Compound  Symmetry  Case  Method  Remark  Result
bare β-Si3N4(0001)  -  F atom (bonded to Si of the surface; one of 2 alike) of reacted CHF3 (split into CHF (on N) and 2 × F (on Si)), coverage 0.67 per nm²  PBEsol ΔSCF on r²SCAN+rVV10 geometries  not checked against measurements; the surface is metastable, as it has a lower form; other products may be lower  F 1s XPS chemical shift referenced to the F atom bonded to C in the free CHF3 molecule -3.18 eV
*CH3CH2OH → *CH3CHOH + *H on Rh(111) predosed with fluorine to 9.9 atoms nm⁻²  -  1.01 nm² cell  rev-vdW-DF2  this method missed its lab check on clean surfaces' barriers; any barrier to entering the layer is left out  saddle-point energy with respect to the gaseous reactant -0.75 eV
SiO2 on polar-face GaN  -  Ga atom (bonded to 3 N at 1.93 to 1.99 Å and 1 O at 1.96 Å; bonded to the added O; 0.8 Å into the GaN from the interface at the Ga face (0001) of GaN) at a Ga dangling bond (backed by three N) with added O (charge -1; 0.2 Å into the GaN from the interface at the Ga face (0001) of GaN) in a stack  HSE06 ΔSCF  atoms' shifts narrowly missed their lab check; one small model of the interface  shift in the gallium 2p core-electron binding energy from its mean inside the pristine GaN -0.32 eV
clean monoclinic ZrO2(-111) slab  -  W atom (in F4W; bonded to 4 F, and to 2 O of the surface) of the adsorbed product of the step WF5* → WF4* + F* (earlier: WF6 dissociates at its bond to F), coverage 0.75 per nm²  r²SCAN ΔSCF on r²SCAN+rVV10 geometries  not checked against measurements; the product may have lower forms; less sure, as electrons probably drifted into a level that the hole pulls down; less sure for a transition metal in a compound  ΔBE(W 4f7/2) vs. gas-phase WF6 (reference W bonded to 6 F) -4.30 eV; final-state component ΔE_final of the W 4f7/2 shift from W bonded to 6 F in WF6 gas -1.72 eV
hexagonal BN  -  N on the B site complexed with interstitial H (N_B–H_i), at the measured lattice, charge 0, spin 1/2, about Cs symmetry, nucleus: B with 3 N at 1.42 to 1.46 Å, 2.92 Å from the atom with the most spin, mean of 2 alike  HSE06  -  CQ(¹¹B) 3.75 MHz; asymmetry of the EFG tensor 0.07; Voronoi spin population of the atom 0.005 electrons; spin-up minus spin-down p occupation in the atom's PAW sphere 0.003 electrons
elementary step cyclo[C(CH2)CCHCHCH]* → cyclo[C(CH2)CCCHCH]* + H* on D0₂₃-type ZrAl3(110) with Al termination  -  -  harmonic transition-state theory on rev-vdW-DF2  this method missed its lab check on barriers  log10 k_fwd (s⁻¹) at 200 °C 1.9; log10 k_fwd (s⁻¹) at 300 °C 3.8; log10 k_fwd (s⁻¹) at 400 °C 5.2; log10(k_rev/s⁻¹) at 300 °C, per site at unit coverages 0.9
TaN  P-62m  vacancy-mediated K diffusion, on Ta's site, paired with a vacancy of Ta  optB86b-vdW on r²SCAN geometries  the same calculation in r2SCAN missed its lab check; may not be converged with the cell's size  Q at fixed vacancy concentration 4.22 eV
amorphous gallium zinc oxide with an atomic Ga:Zn ratio of 5:1  -  Ga atom (bonded to 5 O at 1.85 to 1.99 Å) (the higher in coupling of 2 such), defect-free, quenched sample 6  HSE06 on r²SCAN geometries  such values missed their lab check; a learned potential made the glass  C_Q(⁷¹Ga) 9.1 MHz
hydroxylated monoclinic HfO2(-111), with 2.3 terminal OH and 2.3 bridging OH per nm²  -  C atom (bonded to 2 H and 2 C; one of 2 alike) of intact adsorbed BuNH2, coverage 0.76 per nm²  HSE06 ΔSCF on r²SCAN+rVV10 geometries  not checked against measurements  core-level C 1s binding-energy shift (relative to C bonded to 2 H and 2 C in gaseous BuNH2, a mean over 2 such atoms) -0.27 eV
α-cristobalite SiO2(101) with 4.9 single silanols per nm²  -  C atom (bonded to 3 H and C; one of 4 alike) of intact adsorbed Hf(OEt)4, coverage 0.61 per nm²  HSE06 ΔSCF on r²SCAN+rVV10 geometries  not checked against measurements; at best metastable, as a reacted form is lower  core-level C 1s binding-energy shift (relative to C bonded to 3 H and C in gaseous Hf(OEt)4) -0.27 eV
SiOCN (amorphous, 11 at% H, model formula Si40O40N18C10H14)  -  reaction Si-C + CH3OH → Si-OCH3 + H-C of one molecule with one Si-C bond, at one 1.84 Å bond picked as typical, with the attacked Si bonded to 1 O and 3 C, and the leaving C to 2 H and 2 Si at angles of 105°, 109° and 114° to the bond  rev-vdW-DF2 on r²SCAN+rVV10 geometries  barely checked against measurements; the glass is a bond-switching model; probably about 0.2 eV too low, to judge by coupled cluster on molecules  ΔE‡ (relative to the separated gas molecule and glass) 2.61 eV; ETS − E(lowest state of the molecule beside the bond) 3.41 eV
RuTi  Pm-3m  vacancy-mediated Sb diffusion, on Ru's site, paired with a vacancy of Ru  RPBE on r²SCAN geometries  not checked against measurements; a structure wasn't relaxed in its final electronic state  solute–vacancy binding energy (positive = attractive) 0.30 eV
VAl3  I4/mmm  brittle cleavage parallel to the (100) crystallographic plane, D022 structure, cut between atomic planes 1.87 Å apart, with V and Al outermost on both sides  r2SCAN  r2SCAN probably overstates the clean faces' magnetism  tensile stress across the cleavage plane when rigidly opened by 1.05 Å 21.9 GPa; tensile stress across the cleavage plane when rigidly opened by 1.4 Å 16.8 GPa; tensile stress across the cleavage plane when rigidly opened by 1.9 Å 7.45 GPa; tensile stress across the cleavage plane when rigidly opened by 2.6 Å 2.59 GPa; tensile stress across the cleavage plane when rigidly opened by 3.6 Å 0.85 GPa
bare Al(111)  -  ordered monolayer of the alkyne C14H26 (R-C≡CH → RCC* + ½ H2, R = dodecyl), 4.84 molecules per nm², 1 per cell  r²SCAN+rVV10 on rev-vdW-DF2 geometries  not checked against measurements  surface work function prior to functionalisation 4.21 eV
dimerized Si(100) slab (2×1 reconstruction, one terminal H per dimer atom)  -  band of the C-H stretch of CH bonded to two C (4 modes per cell) at the reacting site after the step Si-H* + CoCp2 → Si-C5H5* + CoH(C5H5), 1.2 nm² cell  PBEsol  the product may have lower forms  harmonic band position averaged over modes with intensities as weights 3122 cm-1
bare Cu(100) substrate  -  ordered monolayer of the carboxylic acid C13H10O2 (R-COOH → RCOO* + ½ H2, R = biphenyl-4-yl), 4.51 molecules per nm², 2 per cell  rev-vdW-DF2  not checked against measurements  reaction energy per molecule relative to the uncoated surface and gas-phase molecules (negative = favorable) -1.61 eV; grafting energy per unit area from the vapour onto the ungrafted surface (negative = favourable) -7.3 eV/nm²; surface work function prior to functionalisation 4.81 eV
La-doped wurtzite Zn0.67Mg0.33O with La on 4.17% of cation sites and charge-compensating vacancies on 2.08% of cation sites  -  stress-free, one quasi-random Zn29Mg16La2O48 cell  r²SCAN+rVV10  -  effective coordination number of zinc 4.0; mean bond length at Zn sites 1.973 angstrom; effective coordination number of magnesium 4.0; mean bond length at Mg sites 1.970 angstrom; effective coordination number of lanthanum 4.2; mean bond length at La sites 2.306 angstrom
reaction Al(N(CH3)2)Cl* → Al(N(CH3)2)* + Cl* on Al/Cu-terminated η2-CuAl(001) (axes b < c < a)  -  -  rev-vdW-DF2  -  dTS(Al-Cl), breaking bond 3.11 angstrom; magnitude of the imaginary vibrational wavenumber at the saddle point, slab kept rigid 72 cm-1; net Bader charge of the adsorbate at the transition state -1.10 e; zero-point energy correction to the forward activation energy -0.02 eV
amorphous InGaZnO_x (In/Ga/Zn molar ratio 1/1/2)  -  O atom (bonded to 2 Ga and 1 Zn; 3.16 Å from the defect) at an O vacancy (charge 0; the missing O was bonded to 2 Ga and 1 Zn; nearest metals Zn at 1.5 Å, Ga at 1.8 Å, Ga at 2.1 Å, Zn at 3.1 Å and Zn at 3.3 Å)  LAK on r²SCAN geometries  such values missed their lab check; a learned potential made the glass; includes a lasting rearrangement of the glass  ¹⁷O C_Q 4.38 MHz
single N2 molecule in an interstitial position in amorphous 1:1 Ga-Zn oxide  -  -  HSE06  a learned potential made the glass; not checked against measurements; a lower hop is often missed; one hop doesn't show how mobile it is  standard deviation across sites next to voids of the minimum single-jump diffusion barrier of N2 (q = 0) 0.40 eV
an O vacancy with added Cl near the interface of HfO2/SiO2 on Si(001)  -  0.1 Å into the amorphous SiO2 from interface 1, the upper (001) face of Si against SiO2  HISS  one site in one model; one charge is only metastable; the passivant doesn't stay bonded at the defect; its depth differs with its charge; the same calculation in HSE06 missed its lab check  energy of the +1/-1 charge transition level above the valence-band maximum of silicon -0.41 eV
AlSb  F-43m  interstitial zinc at the 30° Shockley partial with an aluminum core, Burgers vector 1/6⟨112⟩, line along ⟨110⟩, glide plane (111), core structure: glide set, with its core atoms paired along the line, one defect per 17.5 Å of line  r2SCAN  this method missed its lab check in Si  binding energy to the dislocation (positive = attractive) at a Fermi level 0.14 eV above the VBM 1.24 eV; binding energy to the dislocation (positive = attractive) at a Fermi level 1 eV above the VBM 0.43 eV
interstitial H near the interface of SiO2 on the polar faces of 4H-SiC (model 3)  -  2.0 Å into the amorphous SiO2 from interface 2, the C face, (000-1), of 4H-SiC against SiO2, bonded to 1 C at charge +1, bonded to 1 C at charge -1  HISS  one site in one model; includes a wider rearrangement of the stack; its depth differs with its charge; the same calculation in HSE06 missed its lab check  Et − Ev (+1/-1), 4H-SiC 1.30 eV
amorphous Ta2O5 with a surface OH density of 4.7 nm⁻²  -  reaction O-TiCl3* + H2O → O-TiCl2(OH)* + HCl (co-reactant's ligand exchange; following O-H* + TiCl4 → O-TiCl3* + HCl; the grafted Ti is bonded to two O and one OH of the surface), 1.27 nm² cell  RPBE//r²SCAN+rVV10  r2SCAN+rVV10 missed its lab check on barriers; a higher saddle may lie on the way; one patch of a glass that a learned potential made; the barrier may be largely the molecule's release from another site  reaction barrier with respect to the adsorbed initial state 0.71 eV; ΔETS (vs. separated reactants) 0.34 eV; backward barrier from an intermediate 0.35 eV; maximum rise in energy from any state to a later one on the full reaction and desorption profile 0.71 eV
amorphous In-Ga oxide (In:Ga = 1:2)  -  Ga atom (bonded to 4 O; 2.90 Å from the defect) at an O vacancy holding one H (charge +1; as H on metal; the missing O was bonded to 1 In and 2 Ga; nearest metals Ga at 1.9 Å, In at 2.2 Å, Ga at 2.3 Å, Ga at 3.1 Å and Ga at 3.7 Å)  LAK on r²SCAN geometries  such values missed their lab check; a learned potential made the glass  C_Q(⁷¹Ga) -6.6 MHz
GaAs  -  B replacing Ga complexed with Ga on the As site (BGa–GaAs), charge +1, spin 1/2, about Cs symmetry, nucleus: Ga with 4 As at 2.45 to 2.48 Å, 6.08 Å from the atom with the most spin, mean of 2 alike  HSE06  probably depends on the cell's size; the isotropic part lacks core polarization  gallium-69 hyperfine parameter along the principal axis of weakest coupling 13.0 MHz; intermediate-magnitude principal value of the ⁶⁹Ga hyperfine tensor 13.5 MHz; largest-magnitude principal value of the ⁶⁹Ga hyperfine tensor 27.7 MHz
silver at the coincidence-lattice interface between Ru(0001) and the Ta-terminated (0001) face of WC-type TaN  -  substituting for Ru 1.2 Å from the interface plane, one solute atom per 1.01 nm², matched at 16:13 surface cells, rotated by 13.9°, TaN strained by 2.2% and 2.2%  r2SCAN  not checked against measurements; an idealized interface, with no sites tried inside the TaN  energy change on moving the solute from a substitutional site in bulk Ru to the segregation site -0.55 eV
amorphous ZnSnO3  -  reaction Zn-O + H2O → Zn-OH + H-O of one molecule with one Zn-O bond, at one 2.06 Å bond picked as typical, with the attacked Zn bonded to 4 O, and the leaving O to 3 Zn and 1 Sn at angles of 86°, 109° and 118° to the bond  transition-state theory on r²SCAN+rVV10  not checked against measurements; a learned potential made the glass; other bonds change too; may be several orders of magnitude too high; the search is unsure in glasses with a metal; includes the molecule's move from another atom, where it may react more easily; no tunnelling or back reaction  lg k at 25 °C (rate constant k in s⁻¹, reactant molecule already beside the bond) 8.1
reaction Fe(C4H6)(CO)(g) + e⁻ → Fe(C4H6)(g) + CO⁺(g) + 2e⁻  -  ligand: butadiene  CCSD(T)//ωB97X-D3(BJ)  not checked against measurements; some of this molecule's thresholds have a large triples correction  thermochemical onset at 0 K 15.78 eV
HfZrO4  Pc  F replacing O complexed with W replacing Hf (FO–WHf), polar orthorhombic phase, Hf and Zr in alternate (001) planes, charge 0, spin 3/2, on the O site with 2 Hf and 1 Zr at a mean 2.11 Å, about C1 symmetry, nucleus: O with 2 Zr at 2.01 to 2.14 Å and 1 W at 2.06 Å, 2.06 Å from the atom with the most spin  PBEsol on HSE06 geometries  -  isotropic ¹⁷O HFCC -0.94 MHz; anisotropic part b of the ¹⁷O hyperfine interaction (A∥ = a_iso + 2b) 1.95 MHz; Voronoi spin population of the atom 0.120 electrons
surface reaction WOCl4_ad → WOCl3_ad + Cl_ad on Si-terminated WSi2(112) (tetragonal phase) in the presence of 7.2 coadsorbed H per nm²  -  1.24 nm² cell  rev-vdW-DF2  this method missed its lab check on clean surfaces' barriers; the layer rearranges into a higher form than its reference, and a lower one may exist; any barrier to entering the layer is left out; DFT didn't follow the whole path  saddle-point energy with respect to the gaseous reactant -0.79 eV
first intermediate (INT1) of the Si(OH)3-N(CH3)SiH3 + OH⁻ reaction in water (Si–N bond cleavage, cluster model of SiCN)  -  3 further explicit waters, etchant at 1 mol/L, associative path; at this point: adduct  B3LYP-D4/C-PCM  -  Si-N bond distance (bond to the leaving group) 1.753 angstrom